Relaxed structures from a DFT study of interstitial Zn at the As core of the 90° Shockley partial in AlAs (F-43m)

They can include metastable forms and reference structures, such as a clean host or a free molecule. Learned potentials proposed many of the starting structures, and made any amorphous part.

The defect in the dipole's cell (Al288As288Zn, charge -1, net moment 1 μB), relaxed in r2SCAN:
577
Lattice="19.6482 -19.728 0.0167 22.0094 19.728 -0.0284 0 0 16.0645" pbc="T T T"
As 20.458 -16.848 0.032
Al 22.748 -16.013 0.03
As 15.687 -13.557 0.019
As 22.642 -13.551 0.017
Al 18.01 -12.733 0.02
Al 24.926 -12.683 0.006
As 10.987 -10.274 0.023
As 17.979 -10.267 0.014
As 24.901 -10.236 0.003
Al 20.302 -9.445 0.011
As 20.338 -6.982 0.009
As 27.232 -6.981 0
Al 15.705 -6.158 0.004
Al 22.661 -6.151 0.005
Al 29.546 -6.191 0.012
Al 8.618 -6.128 0.021
As 8.536 -3.66 0.026
As 15.828 -3.695 -0.001
As 22.79 -3.688 0.002
As 29.611 -3.731 0.005
Al 3.838 -2.867 0.026
Al 18.188 -2.873 0.001
As 18.522 -0.424 -0.006
As 35.495 2.828 0.01
As 7.639 2.895 -0.006
As 21.174 2.884 -0.005
Al 30.648 3.635 0.024
Al 23.515 3.722 -0.007
Al 37.813 3.705 0.001
Al 16.664 3.763 -0.004
As 30.651 6.119 0.005
As 16.732 6.203 -0.004
As 23.627 6.18 -0.002
Al 19.038 7.011 -0.002
Al 25.965 6.987 0.001
Al 32.993 6.96 -0.002
As 12.153 9.45 -0.012
As 19.06 9.461 -0.001
As 26.001 9.453 0
Al 14.465 10.226 -0.001
Al 21.366 10.285 -0.002
Al 28.331 10.272 0.005
As 14.445 12.658 0.016
As 21.333 12.741 -0.003
As 28.309 12.744 -0.003
Al 16.732 13.499 -0.017
Al 23.641 13.565 -0.004
As 23.54 16.023 -0.005
Al 18.908 16.834 -0.016
Al 31.944 -3.012 0.134
As 3.503 -0.416 0.099
Al 1.173 0.426 0.053
Al 8.008 0.436 0.066
Al 14.04 0.644 0.168
As 32.51 -0.606 0.553
Al 11.513 0.65 1.547
As 34.779 -0.612 1.756
As 12.242 -3.602 1.878
Al 24.31 0.434 1.918
As 10.957 2.99 1.943
As 16.995 -16.844 2.03
Al 19.302 -16.013 2.036
As 19.181 -13.553 2.026
As 26.069 -13.51 1.999
Al 14.479 -12.771 2.027
Al 21.489 -12.729 2.023
As 14.473 -10.285 2.019
As 21.455 -10.269 2.017
As 28.335 -10.257 1.998
Al 16.807 -9.454 2.022
Al 30.646 -9.489 2.011
Al 9.825 -9.418 2.035
Al 23.76 -9.434 2.016
As 30.633 -7.058 2.019
As 16.845 -6.981 2.023
As 23.791 -6.978 2.011
As 9.835 -6.921 2.028
Al 19.183 -6.163 2.014
Al 26.104 -6.159 2.008
Al 12.182 -6.091 1.963
As 5.051 -3.673 2.042
As 19.307 -3.698 2.015
As 26.208 -3.701 2.005
Al 35.162 -3.04 1.993
Al 21.647 -2.859 1.997
Al 28.529 -2.904 2.02
Al 14.665 -2.847 1.986
As 21.958 -0.406 1.976
As 28.849 -0.448 1.958
Al 17.473 0.43 2.011
Al 39.372 0.431 1.991
As 4.243 2.874 2.017
As 17.738 2.882 2.004
As 24.68 2.881 1.985
Al 34.206 3.574 2.005
Al 20.055 3.717 2.006
Al 27.065 3.67 1.996
Al 6.494 3.774 1.981
Al 13.233 3.83 2.006
As 27.138 6.144 2.001
As 34.154 6.077 2.001
As 20.165 6.175 2.008
As 13.291 6.255 2.005
Al 29.489 6.946 2.029
Al 8.711 7.036 1.964
Al 15.604 7.006 2.011
Al 22.483 7.003 2.008
As 15.612 9.443 2.014
As 29.513 9.436 2.014
As 22.52 9.465 2.009
Al 17.909 10.269 2.01
Al 24.841 10.287 2.009
As 17.872 12.718 2.009
As 24.818 12.752 2.008
Al 20.164 13.553 2.003
Al 27.139 13.587 2.01
As 20.058 16.008 1.997
Al 22.343 16.849 1.996
As 22.041 19.306 2.002
Al 32.949 -6.336 2.062
As 32.926 -3.929 2.134
Al 7.37 -2.793 2.07
As 15.156 -0.417 2.057
Al 4.687 0.432 2.078
As 31.768 2.813 2.062
As 7.08 -0.336 2.189
Al 31.136 0.426 2.264
As 11.8 -0.415 3.753
Al 11.177 -2.802 3.946
As 25.321 -0.406 3.943
As 38.183 -0.421 3.932
Al 27.649 0.42 3.908
Al 35.792 0.389 3.911
As 20.455 -16.85 4.042
Al 22.75 -16.017 4.042
As 15.678 -13.578 4.031
As 22.637 -13.56 4.031
Al 18.001 -12.749 4.032
Al 24.931 -12.723 4.023
As 10.988 -10.289 4.037
As 17.974 -10.283 4.026
As 24.893 -10.271 4.02
Al 20.294 -9.458 4.023
Al 27.196 -9.455 4.01
Al 13.312 -9.419 4.021
As 20.328 -6.996 4.017
As 27.201 -7.013 4.018
As 13.33 -6.925 4.002
Al 22.643 -6.16 4.012
Al 29.512 -6.231 4.026
Al 15.685 -6.13 4.027
Al 8.681 -6.031 4.043
As 29.543 -3.795 4.04
As 36.286 -3.756 4.043
As 15.778 -3.655 4.035
As 22.755 -3.701 4.003
Al 3.804 -2.873 4.038
Al 18.161 -2.858 4.019
Al 25.075 -2.866 3.997
As 3.474 -0.418 4.031
Al 1.144 0.422 4.026
Al 20.854 0.426 4.009
As 28.211 2.837 4.028
As 35.454 2.838 4.002
As 14.32 2.886 3.984
As 21.187 2.877 4.006
As 7.563 3.023 4.015
Al 16.622 3.709 4.016
Al 23.529 3.705 4
Al 37.794 3.681 4.001
Al 9.849 3.816 3.997
As 16.718 6.164 4.018
As 23.642 6.171 4.008
As 9.856 6.253 3.967
Al 32.991 6.942 4.017
Al 12.153 7.043 4.013
Al 19.023 6.992 4.018
Al 25.978 6.989 4.011
As 19.049 9.447 4.019
As 12.15 9.472 4.01
As 26.021 9.464 4.011
Al 14.468 10.224 4.032
Al 21.355 10.278 4.016
Al 28.354 10.301 4.018
As 21.318 12.736 4.016
As 28.361 12.792 4.012
Al 16.722 13.522 4.023
Al 23.625 13.56 4.012
As 23.512 16.018 4.009
Al 18.89 16.852 3.993
As 8.708 -3.509 4.051
Al 31.841 -2.999 4.12
As 18.499 -0.407 4.056
Al 14.074 0.426 4.079
Al 30.642 3.603 4.09
As 30.647 6.095 4.057
As 14.452 12.649 4.055
As 31.987 -0.591 4.236
Al 8.051 0.628 4.295
Al 10.354 0.627 5.424
As 16.96 -16.859 6.044
Al 19.275 -16.035 6.046
As 19.163 -13.573 6.043
As 26.064 -13.512 6.045
Al 21.472 -12.751 6.039
Al 14.516 -12.737 6.043
As 14.488 -10.263 6.026
As 21.429 -10.293 6.034
As 28.338 -10.256 6.018
Al 23.733 -9.467 6.025
Al 30.646 -9.469 6.032
Al 9.826 -9.427 6.046
Al 16.818 -9.447 6.032
As 16.853 -6.982 6.023
As 23.734 -7.021 6.026
As 30.64 -7.038 6.036
As 9.837 -6.929 6.045
Al 19.186 -6.165 6.024
Al 26.039 -6.231 6.023
Al 12.18 -6.082 6.03
As 26.06 -3.8 6.024
As 5.017 -3.709 6.034
As 19.308 -3.705 6.017
As 12.239 -3.588 6.034
Al 28.348 -3.034 6.027
Al 21.645 -2.868 6.015
Al 7.322 -2.816 6.044
As 28.244 -0.621 5.981
As 21.96 -0.418 6.009
Al 24.284 0.433 5.997
Al 39.297 0.41 5.994
As 4.223 2.878 6.04
As 17.736 2.87 6.022
As 24.662 2.879 6.016
As 10.985 2.954 5.958
Al 20.056 3.701 6.016
Al 27.029 3.684 6.023
Al 6.485 3.769 6.047
Al 13.265 3.76 6.002
As 13.291 6.205 6.004
As 20.168 6.163 6.02
As 27.127 6.154 6.024
As 34.202 6.153 6.028
Al 8.712 7.032 5.987
Al 15.595 6.997 6.029
Al 22.485 6.99 6.017
As 15.609 9.439 6.043
As 29.509 9.442 6.031
As 22.518 9.452 6.019
Al 17.905 10.273 6.028
Al 24.837 10.272 6.018
As 17.867 12.723 6.036
As 24.805 12.734 6.015
Al 20.156 13.569 6.021
Al 27.123 13.561 6.015
As 20.043 16.028 6.015
Al 22.332 16.861 6.014
As 22.023 19.32 6.002
Al 32.95 -6.271 6.072
As 32.929 -3.848 6.11
Al 35.157 -2.923 6.064
Al 14.646 -2.801 6.067
As 35.133 -0.459 6.065
As 6.764 -0.413 6.115
Al 4.494 0.418 6.077
Al 17.351 0.426 6.075
As 31.966 2.805 6.087
Al 34.293 3.685 6.053
Al 29.477 6.955 6.05
Zn 30.512 -0.504 6.214
As 14.972 -0.351 6.199
Al 32.918 0.475 6.205
As 10.222 -0.411 7.696
Al 10.831 -2.795 7.946
As 22.631 -13.563 8.049
Al 24.916 -12.698 8.04
As 17.97 -10.276 8.046
As 24.884 -10.254 8.036
Al 20.29 -9.456 8.044
Al 27.193 -9.455 8.027
Al 13.315 -9.449 8.039
As 13.356 -6.97 8.015
As 20.314 -6.994 8.042
As 27.194 -7.015 8.029
Al 15.703 -6.159 8.035
Al 22.631 -6.166 8.039
Al 29.502 -6.229 8.039
As 29.533 -3.797 8.023
As 15.831 -3.699 8.03
As 22.728 -3.706 8.041
Al 18.188 -2.874 8.034
Al 25.043 -2.869 8.039
As 18.547 -0.43 8.022
Al 20.862 0.426 8.017
Al 27.603 0.405 8.047
As 28.196 2.823 8.018
As 7.631 2.884 8.021
As 21.183 2.875 8.028
As 14.404 3.027 8.022
Al 23.52 3.707 8.029
Al 37.798 3.691 8.041
Al 9.877 3.79 7.966
Al 16.687 3.775 8.032
As 30.646 6.06 8.044
As 9.854 6.231 7.986
As 16.754 6.213 8.035
As 23.631 6.169 8.029
Al 32.984 6.933 8.043
Al 12.158 7.016 8.011
Al 19.051 7.018 8.029
Al 25.966 6.98 8.033
As 25.999 9.446 8.031
As 12.154 9.451 8.012
As 19.067 9.467 8.031
Al 14.457 10.255 8.047
Al 21.369 10.291 8.026
Al 28.329 10.262 8.04
As 21.329 12.747 8.024
As 28.301 12.732 8.029
Al 16.714 13.546 8.045
Al 23.636 13.568 8.023
As 23.528 16.025 8.017
Al 18.892 16.852 8.04
As 20.44 -16.856 8.057
Al 22.731 -16.023 8.059
As 15.683 -13.568 8.056
Al 18.003 -12.742 8.054
As 10.983 -10.294 8.058
Al 8.609 -6.139 8.054
As 8.519 -3.679 8.058
As 36.274 -3.738 8.082
Al 31.833 -2.993 8.107
Al 3.824 -2.866 8.051
As 3.472 -0.417 8.118
As 25.274 -0.409 8.063
As 38.314 -0.419 8.068
Al 1.135 0.417 8.062
Al 7.936 0.409 8.083
As 35.486 2.82 8.057
Al 30.637 3.552 8.079
As 14.431 12.695 8.078
As 31.949 -0.584 8.159
Al 35.968 0.359 8.202
Al 13.96 0.632 8.288
Al 11.64 0.624 9.395
As 12.249 -3.587 9.896
As 26.069 -13.517 10.03
As 21.447 -10.275 10.05
As 28.34 -10.257 10.029
Al 30.656 -9.488 10.034
Al 23.751 -9.443 10.047
As 30.647 -7.061 10.031
As 23.771 -6.988 10.043
Al 26.082 -6.178 10.036
Al 12.183 -6.077 9.99
As 26.161 -3.722 10.031
Al 28.472 -2.925 10.025
Al 14.684 -2.823 10.019
As 28.741 -0.47 9.998
As 4.233 2.871 10.044
As 10.965 2.949 9.962
As 17.76 2.874 10.037
As 24.662 2.883 10.044
Al 20.065 3.712 10.041
Al 27.048 3.677 10.039
Al 6.489 3.764 10.004
Al 13.228 3.819 9.999
As 27.131 6.148 10.042
As 34.15 6.055 10.045
As 20.175 6.171 10.037
As 13.294 6.252 10.033
Al 8.713 7.035 9.992
Al 15.603 7.013 10.038
Al 22.487 7.003 10.037
As 29.515 9.423 10.045
As 15.613 9.452 10.047
As 22.522 9.464 10.036
Al 17.91 10.275 10.039
Al 24.841 10.288 10.037
As 17.876 12.722 10.041
As 24.816 12.753 10.034
Al 20.167 13.558 10.036
Al 27.135 13.586 10.037
As 20.067 16.009 10.033
Al 22.349 16.848 10.031
As 16.996 -16.848 10.071
Al 19.298 -16.017 10.069
As 19.181 -13.557 10.06
Al 14.473 -12.78 10.063
Al 21.487 -12.735 10.056
As 14.469 -10.293 10.053
Al 16.803 -9.459 10.056
Al 9.825 -9.422 10.067
As 16.839 -6.987 10.057
As 9.838 -6.923 10.058
Al 19.174 -6.167 10.053
Al 32.927 -6.207 10.1
As 5.042 -3.675 10.066
As 19.291 -3.704 10.059
Al 21.626 -2.865 10.054
Al 7.361 -2.798 10.098
Al 35.151 -2.815 10.082
As 15.255 -0.426 10.085
As 21.895 -0.409 10.067
As 34.684 -0.437 10.089
Al 4.667 0.427 10.103
Al 17.524 0.415 10.059
Al 24.214 0.444 10.061
Al 39.416 0.427 10.058
As 31.781 2.736 10.123
Al 34.225 3.54 10.067
Al 29.49 6.926 10.06
As 22.079 19.306 10.051
As 32.897 -3.765 10.162
As 7.046 -0.345 10.225
Al 31.08 0.347 10.234
As 11.785 -0.395 11.698
Al 35.974 0.381 11.922
Al 27.188 -9.474 12.04
As 27.183 -7.039 12.043
As 13.328 -6.925 12.03
Al 29.5 -6.313 12.039
As 29.492 -3.901 12.015
Al 25.086 -2.871 12.042
Al 11.188 -2.771 11.96
As 25.351 -0.416 12.041
Al 14.068 0.408 12.036
Al 27.675 0.397 11.972
As 14.316 2.877 11.991
As 7.566 3.018 12.039
Al 16.616 3.703 12.029
Al 23.52 3.724 12.048
Al 37.812 3.704 12.043
Al 9.854 3.814 11.978
As 16.72 6.157 12.04
As 23.638 6.186 12.047
As 9.858 6.254 11.994
Al 32.99 6.938 12.048
Al 12.154 7.047 12.032
Al 19.024 6.987 12.04
Al 25.974 7.002 12.044
As 19.055 9.44 12.041
As 12.152 9.479 12.041
As 26.02 9.475 12.043
Al 21.359 10.276 12.044
Al 28.355 10.306 12.043
As 21.327 12.732 12.042
As 28.362 12.797 12.038
Al 16.727 13.541 12.047
Al 23.632 13.559 12.043
As 23.525 16.017 12.04
Al 18.914 16.854 12.039
As 20.461 -16.85 12.078
Al 22.755 -16.02 12.075
As 15.693 -13.559 12.066
As 22.638 -13.563 12.064
Al 18.012 -12.736 12.065
Al 24.931 -12.73 12.053
As 10.986 -10.291 12.069
As 17.98 -10.273 12.06
As 24.887 -10.28 12.051
Al 20.3 -9.451 12.057
Al 13.309 -9.419 12.051
As 20.333 -6.99 12.055
Al 22.65 -6.156 12.051
Al 15.684 -6.135 12.063
Al 8.683 -6.024 12.067
As 15.78 -3.664 12.07
As 22.765 -3.698 12.05
As 36.302 -3.744 12.05
As 8.716 -3.504 12.074
Al 3.815 -2.874 12.069
Al 18.158 -2.858 12.066
As 3.509 -0.417 12.086
As 18.515 -0.411 12.124
As 38.318 -0.417 12.053
Al 1.184 0.426 12.071
Al 20.843 0.435 12.097
As 28.201 2.829 12.061
As 35.505 2.838 12.061
As 21.184 2.884 12.055
Al 30.635 3.576 12.125
As 30.649 6.076 12.088
Al 14.463 10.255 12.05
As 14.445 12.691 12.063
Al 31.721 -3.02 12.187
Al 8.058 0.622 12.311
As 31.235 -0.602 12.651
Al 10.387 0.64 13.391
As 28.943 -0.599 13.811
As 34.937 -0.456 13.942
Al 28.491 -3.011 14.019
Al 35.161 -2.918 14.043
Al 39.413 0.432 14.047
As 10.971 2.966 13.966
Al 27.028 3.7 14.041
Al 13.246 3.766 13.984
As 13.288 6.209 14.029
Al 8.717 7.033 14.014
Al 15.593 6.996 14.042
Al 17.911 10.258 14.048
As 17.883 12.704 14.042
As 24.811 12.739 14.05
Al 27.13 13.566 14.045
As 20.074 16.011 14.045
As 16.99 -16.846 14.084
Al 19.299 -16.018 14.085
As 19.179 -13.556 14.076
As 26.07 -13.511 14.077
Al 14.516 -12.73 14.07
Al 21.487 -12.735 14.072
As 14.49 -10.256 14.057
As 21.448 -10.275 14.067
As 28.342 -10.254 14.05
Al 30.652 -9.472 14.068
Al 9.826 -9.419 14.074
Al 16.823 -9.443 14.066
Al 23.754 -9.443 14.057
As 16.86 -6.978 14.059
As 23.777 -6.99 14.059
As 30.646 -7.039 14.07
As 9.836 -6.922 14.073
Al 32.953 -6.266 14.094
Al 19.195 -6.161 14.063
Al 26.09 -6.19 14.054
Al 12.18 -6.083 14.056
As 32.928 -3.833 14.131
As 5.029 -3.704 14.068
As 19.321 -3.701 14.058
As 26.169 -3.739 14.051
As 12.235 -3.591 14.053
Al 21.662 -2.86 14.062
Al 7.337 -2.82 14.068
Al 14.638 -2.826 14.095
As 21.99 -0.41 14.075
Al 4.538 0.423 14.13
Al 17.344 0.433 14.104
Al 24.319 0.442 14.059
As 31.967 2.816 14.141
As 4.235 2.88 14.076
As 17.717 2.876 14.052
As 24.662 2.892 14.055
Al 20.042 3.712 14.053
Al 34.307 3.681 14.066
Al 6.497 3.771 14.071
As 20.16 6.17 14.053
As 27.126 6.167 14.055
As 34.203 6.153 14.058
Al 22.478 7 14.052
Al 29.476 6.97 14.067
As 15.61 9.437 14.051
As 22.517 9.459 14.053
As 29.508 9.454 14.057
Al 24.838 10.278 14.052
Al 20.171 13.556 14.051
Al 22.358 16.856 14.052
As 22.101 19.318 14.061
As 6.824 -0.41 14.175
As 14.955 -0.367 14.181
Al 32.677 0.425 14.347
As 10.369 -0.382 15.73
Al 27.945 0.415 15.949
Al 35.991 0.384 15.948
As 13.358 -6.963 16.046
As 36.302 -3.787 16.04
Al 10.861 -2.809 15.984
As 25.538 -0.406 15.993
As 38.311 -0.43 16.044
Al 20.845 0.434 16.049
As 28.242 2.862 16.022
As 14.341 3.039 16.048
Al 9.878 3.802 15.977
As 9.856 6.237 16.021
Al 12.159 7.015 16.041
Al 13.32 -9.44 16.069
Al 27.21 -9.431 16.058
Al 25.123 -2.853 16.058
